First-principles data

TiOI in Pmmn by DFT-HSE06 → calculated direct band gap 1.81 eV
NaAgS in C2/m, No. 12 by DFT-HSE06 → calculated direct band gap 3.00 eV
La2MgTiO6 in I4/m, No. 87 by DFT-HSE06 → calculated direct band gap 4.92 eV, calculated density 6.18 g/cc, ΔE vs. competing phases 16 meV atom⁻¹
CsScSe2 in C2/c, No. 15 by DFT-HSE06 → calculated direct band gap 3.01 eV
SrMnCr2S6 in C2/m, No. 12 by DFT-PBE → calculated direct band gap 0.72 eV
KCuCl3 in C2/m, No. 12 by DFT-HSE06 → calculated direct band gap 2.61 eV, calculated density 2.35 g/cc [observed: KCuCl3 (monoclinic, P21/c): density 2.86 g/cm³]
KCdScTe3 in R3m, No. 160 by DFT-HSE06 → calculated direct band gap 2.21 eV, calculated density 4.77 g/cc, ΔE vs. competing phases 29 meV atom⁻¹
Li2Ba3O4 in C2/c, No. 15 by DFT-r2SCAN → calculated direct band gap 3.74 eV